crystal, system, theory, remark, d_TS(H–Cl) of the bond formed in the reaction [Å], d_TS(Si–O) of the bond formed in the reaction [Å], d_TS(O–H) of the bond cleaved in the reaction [Å], d_TS(Si–Cl) of the bond cleaved in the reaction [Å], lower bound on ν_imag of the transition state [cm-1], "ZPE correction to the transition-state energy, relative to the separated reactants [eV]"
"SiOCH, modeled as methylated amorphous SiO₂ with 2.8 Si-CH₃ and 1.4 OH per nm²", "reaction O-H* + Si(nPr)Cl3 → O-Si(nPr)Cl2* + HCl (Si(nPr)Cl3 = trichloro(propyl)silane), cell footprint 1.45 nm²", r2SCAN+rVV10, one patch of a glass that a learned potential made; the slab may have a lower form, 2.16, 1.92, 0.98, 2.23, 26, 0.04